Compound, System, Method, Remark, "Vacuum level offset between the modified and unmodified surfaces (modified minus unmodified), referenced to the bulk-like region of the slab [eV]"
previously adsorbate-free (1̄11) face of monoclinic-phase HfO₂ in which 10.7 oxygen atoms per nm² have been exchanged for sulfur, lateral cell area of 1.31 nm², r²SCAN+rVV10, "a rebuilt layer, which a real surface needn't reach", 1.18
"fluorinated α-Al2O3(0001), with 15.3 bridging F per nm², after replacing 4.4 O per nm² by 2 F each", 1.37 nm² cell, HSE06//r²SCAN+rVV10, "a rebuilt layer, which a real surface needn't reach", 0.92
"Si0.5Ge0.5(100)-(2×1), with one H on each dimer atom, after adsorbing 4.9 HF per nm²", 1.23 nm² cell, RPBE//r²SCAN+rVV10, "a rebuilt layer, which a real surface needn't reach; one random arrangement of the alloy; r2SCAN+rVV10 missed its lab check on level shifts", 0.44
"Si(111), H-capped at every top Si atom, with Cl in place of 7.8 H per nm²", lateral cell area of 1.15 nm², HSE06//r²SCAN+rVV10, r2SCAN+rVV10 missed its lab check on level shifts, 1.19
"AlN(0001), with NH2 on three in four of the top Al atoms and NH3 on the rest, after replacing 6.0 NH2 per nm² by F", 1.00 nm² cell, HSE06//r²SCAN+rVV10, the polar slab has an unscreened field, 1.01
hydroxylated anatase TiO₂(001) (4.7 terminal OH nm⁻²) after exchange of 0.8 OH nm⁻² for Cl, lateral cell area of 1.28 nm², HSE06//r²SCAN+rVV10, "a rebuilt layer, which a real surface needn't reach", 0.29
surface formed by adsorbing HBr on bare InP(110) at an areal density of 6.1 nm⁻², lateral cell area of 1.47 nm², RPBE//r²SCAN+rVV10, "a rebuilt layer, which a real surface needn't reach; r2SCAN+rVV10 missed its lab check on level shifts", 1.54
restructured bare (0001)-oriented beta-Si₃N₄ surface after exchanging 1.3 × 10¹⁴ N atoms/cm² for 3 F apiece, lateral cell area of 1.50 nm², r²SCAN+rVV10, "a rebuilt layer, which a real surface needn't reach", 0.52